Within r²SCAN, Li4RuH6 [R-3c] (at T = 300 K) is found to have a lattice thermal conductivity along the a axis within a single 100 nm grain of 2.7 W/mK, a κL along b in a single 100 nm grain of 2.7 W/mK and a c-axis lattice thermal conductivity of a single 100 nm grain of 3.6 W/mK.
Hf2NiRuSb2 [I-42d] (at 600 K) was studied in r²SCAN, where its lattice thermal conductivity along the a axis within a single 100 nm grain equals 4.0 W/mK, its κL along b in a single 100 nm grain equals 4.0 W/mK and its c-axis lattice thermal conductivity of a single 100 nm grain equals 3.7 W/mK.
ZnCoF6 [R-3] (at T = 600 K) was studied in r2SCAN+U, where its lattice thermal conductivity along the a axis within a single 100 nm grain equals 2.2 W/mK, its κL along b in a single 100 nm grain equals 2.2 W/mK and its c-axis lattice thermal conductivity of a single 100 nm grain equals 2.9 W/mK.
Within r²SCAN, MnGa2SeS3 [P1] (at T = 300 K) is found to have a lattice thermal conductivity along the a axis within a single 100 nm grain of 3.6 W/mK, a κL along b in a single 100 nm grain of 3.8 W/mK and a c-axis lattice thermal conductivity of a single 100 nm grain of 4.9 W/mK.
Within r2SCAN+U, RbNa7Co2O6 [C2/m] (at 300 K) is found to have a lattice thermal conductivity along the a axis within a single 100 nm grain of 1.2 W/mK, a κL along b in a single 100 nm grain of 1.6 W/mK and a c-axis lattice thermal conductivity of a single 100 nm grain of 1.2 W/mK.
AgCuCdSiSe4 [I-4] (at T = 300 K) was studied in r²SCAN, where its lattice thermal conductivity along the a axis within a single 100 nm grain equals 0.84 W/mK, its κL along b in a single 100 nm grain equals 0.84 W/mK and its c-axis lattice thermal conductivity of a single 100 nm grain equals 0.60 W/mK.
Within r2SCAN+rVV10, Zn2Sn2Sb3P [C2] (at 600 K) is found to have a lattice thermal conductivity along the a axis within a single 100 nm grain of 2.4 W/mK, a κL along b in a single 100 nm grain of 2.8 W/mK and a c-axis lattice thermal conductivity of a single 100 nm grain of 2.7 W/mK.
Within r²SCAN, PdAs2O6 (palladium(II) metaarsenate) [P-31m] (at T = 300 K) is found to have a lattice thermal conductivity along the a axis within a single 100 nm grain of 14 W/mK, a κL along b in a single 100 nm grain of 14 W/mK and a c-axis lattice thermal conductivity of a single 100 nm grain of 7.0 W/mK.
Within r²SCAN, Sr3LaRhO6 [R-3c] (at T = 600 K) is found to have a lattice thermal conductivity along the a axis within a single 100 nm grain of 1.5 W/mK, a κL along b in a single 100 nm grain of 1.5 W/mK and a c-axis lattice thermal conductivity of a single 100 nm grain of 2.3 W/mK.
Within r2SCAN+U, Ba4CoRe2O12 [R-3m] (at 600 K) is found to have a lattice thermal conductivity along the a axis within a single 100 nm grain of 1.8 W/mK, a κL along b in a single 100 nm grain of 1.8 W/mK and a c-axis lattice thermal conductivity of a single 100 nm grain of 1.3 W/mK.
Within r²SCAN, Ho2HfS5 [Pnma] (at T = 600 K) is found to have a lattice thermal conductivity along the a axis within a single 100 nm grain of 1.1 W/mK, a κL along b in a single 100 nm grain of 1.4 W/mK and a c-axis lattice thermal conductivity of a single 100 nm grain of 1.4 W/mK.
Within r2SCAN+rVV10, HgCd2Se2S [Cmc2_1] (at T = 300 K) is found to have a lattice thermal conductivity along the a axis within a single 100 nm grain of 0.71 W/mK, a κL along b in a single 100 nm grain of 0.61 W/mK and a c-axis lattice thermal conductivity of a single 100 nm grain of 0.80 W/mK.
KCr3Se3 [P63/m] (at 600 K) was studied in r²SCAN, where its lattice thermal conductivity along the a axis within a single 100 nm grain equals 0.25 W/mK, its κL along b in a single 100 nm grain equals 0.25 W/mK and its c-axis lattice thermal conductivity of a single 100 nm grain equals 2.2 W/mK.
Within r²SCAN, LaMg2NbN4 [Pmn2_1] (at T = 300 K) is found to have a lattice thermal conductivity along the a axis within a single 100 nm grain of 6.0 W/mK, a κL along b in a single 100 nm grain of 2.8 W/mK and a c-axis lattice thermal conductivity of a single 100 nm grain of 4.6 W/mK.
Within r²SCAN, Ba4MnGa2S6F4 [Cmce] (at 300 K) is found to have a lattice thermal conductivity along the a axis within a single 100 nm grain of 0.93 W/mK, a κL along b in a single 100 nm grain of 1.6 W/mK and a c-axis lattice thermal conductivity of a single 100 nm grain of 1.3 W/mK.
ThTi2O6 [C2/c] (at 600 K) was studied in r²SCAN, where its lattice thermal conductivity along the a axis within a single 100 nm grain equals 1.8 W/mK, its κL along b in a single 100 nm grain equals 2.2 W/mK and its c-axis lattice thermal conductivity of a single 100 nm grain equals 2.8 W/mK.
MgNiSnO4 [Imma] (at T = 600 K) was studied in r2SCAN+U, where its lattice thermal conductivity along the a axis within a single 100 nm grain equals 5.6 W/mK, its κL along b in a single 100 nm grain equals 7.8 W/mK and its c-axis lattice thermal conductivity of a single 100 nm grain equals 5.7 W/mK.
Sr3CaMn2O8 [P4mm] (at T = 300 K) was studied in r2SCAN+U, where its lattice thermal conductivity along the a axis within a single 100 nm grain equals 4.2 W/mK, its κL along b in a single 100 nm grain equals 4.2 W/mK and its c-axis lattice thermal conductivity of a single 100 nm grain equals 1.9 W/mK.
Within r2SCAN+U, NiIrTeO6 [P-31c] (at T = 300 K) is found to have a lattice thermal conductivity along the a axis within a single 100 nm grain of 6.6 W/mK, a κL along b in a single 100 nm grain of 6.6 W/mK and a c-axis lattice thermal conductivity of a single 100 nm grain of 4.3 W/mK.
Al2TeSe4 [I4/m] (at T = 300 K) was studied in r2SCAN+rVV10, where its lattice thermal conductivity along the a axis within a single 100 nm grain equals 2.6 W/mK, its κL along b in a single 100 nm grain equals 2.6 W/mK and its c-axis lattice thermal conductivity of a single 100 nm grain equals 3.8 W/mK.
InGeS3 [P-31m] (at T = 300 K) was studied in r2SCAN+rVV10, where its lattice thermal conductivity along the a axis within a single 100 nm grain equals 4.2 W/mK, its κL along b in a single 100 nm grain equals 4.2 W/mK and its c-axis lattice thermal conductivity of a single 100 nm grain equals 0.87 W/mK.
Within r2SCAN+U, MnFeSiO4 [Pnma] (at T = 600 K) is found to have a lattice thermal conductivity along the a axis within a single 100 nm grain of 1.3 W/mK, a κL along b in a single 100 nm grain of 2.5 W/mK and a c-axis lattice thermal conductivity of a single 100 nm grain of 2.3 W/mK.
Cs3AlTe3 [P21/c] (at 300 K) was studied in r2SCAN+rVV10, where its lattice thermal conductivity along the a axis within a single 100 nm grain equals 0.22 W/mK, its κL along b in a single 100 nm grain equals 0.17 W/mK and its c-axis lattice thermal conductivity of a single 100 nm grain equals 0.23 W/mK.
Within r2SCAN+rVV10, NiPtS4 [P2/m] (at T = 600 K) is found to have a lattice thermal conductivity along the a axis within a single 100 nm grain of 16 W/mK, a κL along b in a single 100 nm grain of 24 W/mK and a c-axis lattice thermal conductivity of a single 100 nm grain of 2.3 W/mK.
Na4Li5(BO3)3 [C2/c] (at T = 300 K) was studied in r²SCAN, where its lattice thermal conductivity along the a axis within a single 100 nm grain equals 1.6 W/mK, its κL along b in a single 100 nm grain equals 1.3 W/mK and its c-axis lattice thermal conductivity of a single 100 nm grain equals 1.6 W/mK.
FePdSbO6 [P-31c] (at T = 300 K) was studied in r2SCAN+U, where its lattice thermal conductivity along the a axis within a single 100 nm grain equals 8.3 W/mK, its κL along b in a single 100 nm grain equals 8.3 W/mK and its c-axis lattice thermal conductivity of a single 100 nm grain equals 6.8 W/mK.
Within r2SCAN+U, Ba3CoSb2O9 [P-3m1] (at 300 K) is found to have a lattice thermal conductivity along the a axis within a single 100 nm grain of 3.4 W/mK, a κL along b in a single 100 nm grain of 3.4 W/mK and a c-axis lattice thermal conductivity of a single 100 nm grain of 3.0 W/mK.
Zr9Mo4O3 [P6_3/mmc] (at T = 600 K) was studied in r²SCAN (remark: metallic, and in good metals electrons carry most of the heat; the lattice part leaves out scattering by electrons, so may be too high), where its lattice thermal conductivity along the a axis within a single 100 nm grain equals 3.1 W/mK, its κL along b in a single 100 nm grain equals 3.1 W/mK and its c-axis lattice thermal conductivity of a single 100 nm grain equals 4.2 W/mK.
Within r2SCAN+U, MnP2O6 [C2/c] (at 300 K) is found to have a lattice thermal conductivity along the a axis within a single 100 nm grain of 2.1 W/mK, a κL along b in a single 100 nm grain of 2.0 W/mK and a c-axis lattice thermal conductivity of a single 100 nm grain of 6.7 W/mK.
Mg2MnTe3 [Cc] (at T = 300 K) was studied in r2SCAN+rVV10, where its lattice thermal conductivity along the a axis within a single 100 nm grain equals 4.0 W/mK, its κL along b in a single 100 nm grain equals 3.8 W/mK and its c-axis lattice thermal conductivity of a single 100 nm grain equals 4.1 W/mK.
SrCaCuO3 [C2/m] (at T = 600 K) was studied in r²SCAN, where its lattice thermal conductivity along the a axis within a single 100 nm grain equals 2.7 W/mK, its κL along b in a single 100 nm grain equals 3.4 W/mK and its c-axis lattice thermal conductivity of a single 100 nm grain equals 2.2 W/mK.
AgMg3(CO3)4 [C2] (at T = 300 K) was studied in r²SCAN, where its lattice thermal conductivity along the a axis within a single 100 nm grain equals 3.0 W/mK, its κL along b in a single 100 nm grain equals 2.5 W/mK and its c-axis lattice thermal conductivity of a single 100 nm grain equals 3.4 W/mK.